amorphous InGaZnO₄ (a-InGaZnO₄), Ga atom (bonded to 4 O; 3.72 Å from the defect) at an O vacancy holding one H (charge +1; as H on metal; the missing O was bonded to 2 Ga and 2 Zn; nearest metals Zn at 1.7 Å, Ga at 1.7 Å, Ga at 2.3 Å, Zn at 2.6 Å and Zn at 3.6 Å) | r²SCAN (remark: such values missed their lab check; a learned potential made the glass) | gallium-71 quadrupolar coupling C_Q: -23.7 MHz | EFG tensor asymmetry: 0.78
amorphous Ga2O3, Ga atom (bonded to 5 O; 3.60 Å from the defect) at interstitial H (charge +1; as a hydroxyl; nearest metals Ga at 2.5 Å, Ga at 2.6 Å, Ga at 2.6 Å, Ga at 3.2 Å and Ga at 3.3 Å) | HSE06 on r2SCAN geometries (remark: such values missed their lab check; a learned potential made the glass) | gallium-71 quadrupolar coupling C_Q: 21.0 MHz
amorphous indium gallium zinc oxide with an atomic ratio of In:Ga:Zn = 1:2:1, Ga atom (bonded to 5 O; 2.72 Å from the defect) at an O vacancy holding two H (charge +2; as one H on metal and a hydroxyl; the missing O was bonded to 1 In, 2 Ga and 1 Zn; nearest metals Zn at 1.8 Å, In at 2.0 Å, Ga at 2.4 Å, Ga at 2.8 Å and Ga at 3.2 Å) | LAK on r2SCAN geometries (remark: such values missed their lab check; a learned potential made the glass; includes a lasting rearrangement of the glass) | gallium-71 quadrupolar coupling C_Q: 16.0 MHz
amorphous In-Ga-Zn oxide (In:Ga:Zn = 1:3:2), Ga atom (bonded to 4 O; to 5 O without the defect; 2.34 Å from the defect) at an O vacancy holding one H (charge +1; as H on metal; the missing O was bonded to 1 In and 3 Ga; nearest metals Ga at 1.6 Å, Ga at 2.3 Å, In at 2.4 Å, Ga at 2.5 Å and Ga at 3.1 Å) | LAK on r2SCAN geometries (remark: such values missed their lab check; a learned potential made the glass) | gallium-71 quadrupolar coupling C_Q: -13.7 MHz